DFT results

- ordered CaTe0.5Se0.5 (space group P63/mmc): DFT (r2SCAN) mean atomic volume 29 Å3/atom
- Ni9Ga7 (space group Immm): DFT (r2SCAN) mean atomic volume 12 Å3/atom
- Rb3NiO2(O2)2 (space group P-1): r2SCAN+U mean atomic volume 20 Å3/atom
- GdHfTeI5 (space group P1): DFT (r2SCAN) mean atomic volume 43 Å3/atom
- CsCaCl3 (space group I4/mcm): r2SCAN0 mean atomic volume 32 Å3/atom
- RhBe2 (space group Cmcm): DFT (r2SCAN) mean atomic volume 10 Å3/atom
- NH4PBr4 (space group C2/m): r2SCAN+D4 mean atomic volume 23 Å3/atom
- Gd4PtGa12 (space group Im-3m): DFT (r2SCAN) mean atomic volume 19 Å3/atom
- Rb2VF5 (space group P4/mmm): r2SCAN+U mean atomic volume 19 Å3/atom
- NiTi(OH)6 (space group R3): r2SCAN+U+rVV10 mean atomic volume 8 Å3/atom
- CsMoI4 (space group R3m): r2SCAN+rVV10 mean atomic volume 43 Å3/atom
- Ba2AlSbO6 (space group P-3m1): r2SCANh mean atomic volume 15 Å3/atom